Calculated properties

Compound  Case  Method  Remark  Result
clean (0001) surface of ruthenium  reaction CCTBA → Co2(CO)6* + C6H10* (CCTBA = dicobalt hexacarbonyl tert-butylacetylene), cell footprint 1.01 nm²  RPBE//r²SCAN+rVV10  not checked against measurements; other bonds change too  reaction energy (from the separated reactants to the adsorbed products, with the surface annealed) -2.79 eV
monoclinic HfO2(010) between W(110) electrodes  O atom (bonded to 1 W at 1.97 Å and 2 Hf at 2.02 to 2.07 Å; 2.0 Å into the monoclinic HfO2(010) from the electrode's outer plane) in a stack  r²SCAN ΔSCF  atoms' shifts narrowly missed their lab check; one small model of the interface; the shift's zero is unsure by a few tenths of an eV  core-level O 1s binding-energy shift (relative to the mean line 3 to 5.5 Å from the metal in the monoclinic HfO2(010)) -0.44 eV